Simulation summary

When Ge on Y's site next to Zr on Y's site in cubic Y2O3 (Ia-3) (charge +1, spin 1/2, on the Y site with 6 O at a mean 2.28 Å and the Y site with 6 O at a mean 2.28 Å, about C1 symmetry, nucleus: Y with 6 O at 2.22 to 2.37 Å, 3.81 Å from the atom with the most spin) is calculated with DD-PBE0 on HSE06 geometries (remark: this charge is never the stable one; the isotropic part lacks core polarization), the ⁸⁹Y isotropic hyperfine coupling constant is -7.32 MHz and the ⁸⁹Y uniaxial hyperfine constant (A∥ − a_iso)/2 is -0.65 MHz.